MgTaCo2 (Fm-3m, #225) (fixed MgTaRu2 cell) was studied in AM05 (remark: doubtful: the run may have ended in a false, metastable or unconverged electronic or spin state), where its electronic density of states near the Fermi level (within about 0.2 eV) equals 1.105 states/eV per atom, its Fermi velocity averaged over the Fermi surface equals 2.447 10⁵ m/s and its maximum local spin moment equals 0.000 μ_B.
Within LDA, Sn4TiSe8Te2 (P3m1) is found to have an electronic density of states near the Fermi level (within about 0.4 eV) of 0.349 states/eV per atom.
AsFBr2 (Cm) (on the lattice of AsFCl2) was studied in mTASK, where its directional harmonic mean hole mass ⟨1/mh*⟩⁻¹ equals 1.327 m_0.
Within HSE06, Pb3Zn4Se7 (Cm) is found to have a calculated direct gap Eg,dir of 1.806 eV.
Within PBEsol, Heusler FeCo2Ge (Fm-3m) (-1% biaxial strain in the (110) plane) (remark: doubtful: the average over energy may be far from the value at the Fermi level itself, and can even change the other way) is found to have an electronic density of states near the Fermi level (within about 0.2 eV) of 1.122 states/eV per atom.
body-centered cubic elemental tantalum (+0.5% equibiaxial strain in (111)) was studied in EAM (force field), where its strain energy equals 0.911 meV/atom and its average of the two in-plane principal stresses (tension taken as positive) equals 1.643 GPa.
Bi2ScS4Cl (C2/m, #12) was studied in r2SCAN, where its conduction-band effective mass equals 0.29 m_0.
Within r2SCAN, W3TiC2Ge2 (P3m1) (on the lattice of Nb3TiC2Ge2) is found to have an electronic density of states near the Fermi level (within about 0.2 eV) of 0.382 states/eV per atom, a polycrystalline shear modulus in the Voigt-Reuss-Hill approximation of 70.04 GPa, an E_Hill of 183.1 GPa, an elastic stiffness constant C11 of 242.8 GPa, an elastic stiffness constant C12 of 117.3 GPa and an elastic stiffness constant C13 of 119.1 GPa.
Within HSE06, Y4AsSb2Se (Cmmm, #65) is found to have an electronic density of states near the Fermi level (within about 0.4 eV) of 0.232 states/eV per atom.
Within PBEsol, HfNbAg (I4mm, #107) (fixed HfZrAg cell) is found to have an elastic stiffness constant C44 of 24.27 GPa.
Within PBEsol, post-perovskite magnesium metagermanate (Cmcm, #63) is found to have a conduction-band effective mass of 0.28 m_0.
Within HSE06, Pb3Sn3S4Se2 (P3m1) (-3% uniaxial strain along [11-20]) (remark: doubtful: the cells may differ in a second way, such as a distortion that only some of them made, so their differences needn't come from the stated change) is found to have a calculated energy gap of 0.3 eV.
Ca2ScIn9 (I4/mmm, #139) was studied in optB88-vdW (remark: doubtful: it includes the strain energy of another functional's geometry), where its E_f equals -0.3 eV/atom.
Within MACE-MPA-0+D3(BJ) (machine-learned potential), ordered GeS1.5Se0.5 (Cm, #8) is found to have a lowest Γ-point phonon frequency excluding acoustic modes (imaginary reported as negative) of 63.08 cm^-1.
Within HSE06, Cs2CaZn2S4 (C2/m, #12) ([010] axis strained uniaxially by +2%) is found to have a calculated direct gap Eg,dir of 3.592 eV, a directional harmonic mean hole mass ⟨1/mh*⟩⁻¹ of 0.966 m_0, a strain energy of 1.928 meV/atom and a longitudinal stress in uniaxial tension (+) or compression (−) of 1.127 GPa.
Hg3SeTe2 (I-4m2, #119) (applied [100]–[001] shear of +3.6%) was studied in Stillinger-Weber (force field), where its strain energy equals 2.430 meV/atom and its shearing stress (τ) equals 0.675 GPa.
Within MACE-MPA-0 (machine-learned potential), trinickel silicide (Fm-3m, #225) (fixed Fe3Si cell) is found to have an elastic stiffness constant C11 of 146.4 GPa, an elastic stiffness constant C12 of 178.8 GPa and an elastic stiffness constant C44 of 93.37 GPa.
Sn2Ta2S5Se3 (P3m1, #156) (at 3 GPa) was studied in HSE06+D3(BJ), where its electronic density of states near the Fermi level (within about 0.4 eV) equals 0.234 states/eV per atom.
ordered Sr0.75Ca0.25O (Pm-3m, #221) was studied in r2SCAN, where its E_f equals -3.0 eV/atom.
Within PBEsol, Ti5C2N3 (Immm, #71) (-1.5% equibiaxial strain in (001)) is found to have a calculated energy gap of 0.0 eV.
Within AM05, Pd3Te8 (R-3, #148) (ε = +2.4% along [0001], all other strain components zero) is found to have an electronic density of states near the Fermi level (within about 0.4 eV) of 0.541 states/eV per atom.
cadmium gallium telluride (P-42m, #111) (fixed MgGa2Te4 cell) was studied in r2SCAN, where its optical transition energy (median) equals 4.220 eV.
Within B3LYP, YGe3O6H3 (R3m, #160) (fixed ScGe3O6H3 cell) is found to have a calculated energy gap of 3.6 eV.
Within PBEsol, Cu3InSn3Bi (Pmm2) (at 4.5 GPa) is found to have a cell parameter a of 4.381 Å, a lattice constant b of 8.027 Å, a lattice parameter c of 4.672 Å, a density of 8.799 g cm⁻³ and a nearest-neighbor distance averaged over all atoms of 2.656 Å.